- 5-layer stack of GaS in AbbA CaaC AbbA CaaC AbbA stacking, stacking listed bottom to top, anions in uppercase: LDA (remark: not checked against measurements) spacing between the facing atomic planes of layers 1 and 2 (from the bottom) 3.024 Å, spacing between the facing atomic planes of layers 2 and 3 (from the bottom) 3.017 Å, spacing between the facing atomic planes of layers 3 and 4 (from the bottom) 3.017 Å, spacing between the facing atomic planes of layers 4 and 5 (from the bottom) 3.024 Å
- Ni2Si (Pnma): r2SCAN+rVV10//rev-vdW-DF2 (remark: not checked against measurements) harmonic free energy of formation at 200 °C -0.546 eV/atom, harmonic free energy of formation at 300 °C -0.548 eV/atom, harmonic free energy of formation at 400 °C -0.549 eV/atom
- 4H-carborundum, (Ti_Si–v_Si) defect complex, 4H polytype, charge -3, spin 1/2, on the hexagonal site of Si and the quasi-cubic site of Si, about C1 symmetry, nucleus: Si with 4 C at 1.83 to 1.90 Å, 1.83 Å from the atom with the most spin: DD-PBE0 on HSE06 geometries net spin on the atom (in its Voronoi cell) 0.008 electrons
- scission of surface-bound Al(C₂H₅)Cl₂ into surface-bound AlCl₂ and C₂H₅ on the Al/Ir termination of IrAl(110): rev-vdW-DF2 (remark: an earlier saddle may be higher) Al-C distance in the transition state (breaking bond) 2.85 Å, magnitude of the transition state's imaginary frequency (rigid slab) 41 cm-1, net Bader charge on the adsorbate in the transition state 0.31 e, zero-point correction to the forward barrier 0.00 eV
- bare Si(001)-2×1 surface with one Ga atom buried just below the reaction site, reaction SiH3CH3(g) → SiH2CH3* + H* (dissociative adsorption) at the two atoms of one dimer (bare Si and bare Si), slab model with a 2.36 nm² lateral cell: transition-state theory on HSE06-D3(BJ)//r2SCAN+rVV10 (remark: r2SCAN+rVV10 missed its lab check on barriers) log10 of the rate constant of crossing the barrier in s⁻¹ (from the adsorbed state, 800 °C) 10.4, log10 of the rate constant of crossing the barrier in s⁻¹ (from the adsorbed state, 1000 °C) 10.7
- Al₂O₃/GaN(0001), O atom (bonded to 3 Al at 1.77 to 1.84 Å; 3.3 Å into the amorphous Al2O3 from the interface at the N face (000-1) of GaN) in a stack: r2SCAN ΔSCF on HSE06 geometries (remark: atoms' shifts narrowly missed their lab check; one small model of the interface; the glass has partly ordered) core-level O 1s binding-energy shift (relative to the mean line inside the amorphous Al2O3) -0.38 eV
- α-cristobalite SiO2(101) with 4.9 single silanols per nm², band of the Hf-O stretch of OH bonded to Hf (one mode per cell) at the reacting site after the step Hf-O-H* + SiH3(NiPr2) → Hf-O-SiH3* + HNiPr2 (earlier: HfCl4 binds at O-H and loses Cl as HCl, then H2O replaces the grafted group's Cl with OH, releasing HCl (three times)), 1.6 nm² cell: rev-vdW-DF2 (remark: the product may have lower forms) mean length of the stretching bonds 2.035 Å
- the gas-phase dissociative electron attachment e⁻ + WCl5(OiPr) → WCl4(OiPr) + Cl⁻: B2GP-PLYP-D3(BJ)//ωB97X-D3(BJ) (remark: not checked against measurements) thermochemical threshold energy at 0 K -1.00 eV